Computed values

We ran DFT-PBEsol on inverse perovskite Ba3PbO and found that its formation energy is -1.4 eV/atom.
We ran optB88-vdW on trigonal Ga3AlIn2N6 (P31m, trigonal) (remark: doubtful: it includes the strain energy of another functional's geometry) and found that its formation energy is -0.7 eV/atom.
We ran rVV10 on corundum-type In2O3 (R-3c) (remark: doubtful: it includes the strain energy of another functional's geometry) and found that its formation energy is -1.7 eV/atom. Experiment gives it a formation enthalpy of -925.92 kJ/mol (α, 298 K).
We ran PET-OMat-S (machine-learned potential) on monoclinic BaLaBiCl8 (C2, monoclinic) and found that its formation energy is -2.1 eV/atom.
We ran DFT-PBEsol on monoclinic LaLuTaAsO8 (Cm, monoclinic) and found that its formation energy is -2.8 eV/atom.
We ran DFT (LDA) on monoclinic CoNiSi4 (C2/m, monoclinic) (remark: doubtful: it includes the strain energy of another functional's geometry) and found that its formation energy is -0.5 eV/atom.
We ran MACE-MPA-0 (machine-learned potential) on a freestanding sheet of Sb2Se2S and found that its formation energy is -0.2 eV/atom.
When Ni2GeSi (Pmc21) is calculated with DFT-PBE, the formation energy is -0.4 eV/atom.
We ran DFT-PBE on orthorhombic RuV2WO10 (Pmn2_1, orthorhombic) and found that its formation energy is -1.8 eV/atom.
We ran PET-MAD-S 1.6 (machine-learned potential) on orthorhombic MgIn3Pt4Zn4 (Pmm2, orthorhombic) and found that its formation energy is -0.5 eV/atom.
When orthorhombic RuNiSi2 (Pmn2_1, orthorhombic) is calculated with PW91 (remark: doubtful: it includes the strain energy of another functional's geometry), the formation energy is -0.6 eV/atom.
When hexagonal CoCl3 (P6_3/mcm, hexagonal) is calculated with rev-vdW-DF2, the formation energy is -0.8 eV/atom.
When rhombohedral YAlO3 (R-3c, rhombohedral) is calculated with LAK (remark: doubtful: it includes the strain energy of another functional's geometry), the formation energy is -3.6 eV/atom. When YAlO3 (perovskite, Pnma) is measured, the formation enthalpy is -1813.4 kJ/mol (298 K).
When a freestanding sheet of orthorhombic CoCrS2Br2 (Pmm2, orthorhombic) (1 monolayer) is calculated with DFT (LDA) (remark: doubtful: it includes the strain energy of another functional's geometry), the formation energy is -0.6 eV/atom.
When hexagonal HfN (P6_3/mmc, hexagonal) is calculated with DFT-PBE, the formation energy is -1.6 eV/atom. In the lab, HfN (B1, Fm-3m) shows a formation enthalpy of -88.2 kcal/mol (298 K).
When tetragonal BaCaMoWO8 (I-4, tetragonal) is calculated with DFT-PBEsol, the formation energy is -2.6 eV/atom.
When kawazulite (Bi2Te2Se) is calculated with vdW-DF2, the formation energy is -0.3 eV/atom. Experimentally, it has a formation enthalpy of -112 kJ/mol, or -0.232 eV/atom.
We ran DFT-PBE on monoclinic Ge2Sb2SeTe4 (Cm, monoclinic) and found that its formation energy is -0.1 eV/atom.
We ran rev-vdW-DF2 on monoclinic Ge2Sb4S3Te5 (Pm, monoclinic) and found that its formation energy is -0.2 eV/atom.
We ran PET-OMAD-S+D3(BJ) (machine-learned potential) on a freestanding sheet of Al3GaTe2SeS and found that its formation energy is -0.3 eV/atom.
When orthorhombic Fe2Co3PtNi2 (Pmmm, orthorhombic) is calculated with AM05 (remark: doubtful: it includes the strain energy of another functional's geometry), the formation energy is -0.1 eV/atom.
We ran DFT-r2SCAN on trigonal Pd3PtTe4 (P-3m1, trigonal) (remark: doubtful: it includes the strain energy of another functional's geometry) and found that its formation energy is -0.3 eV/atom.
We ran SevenNet-l3i5 (machine-learned potential) on monoclinic InGaAl3As5 (Cm, monoclinic) and found that its formation energy is -0.4 eV/atom.
When rhombohedral In2AlGaO6 (R3, rhombohedral) is calculated with DFT-PBEsol, the formation energy is -2.1 eV/atom.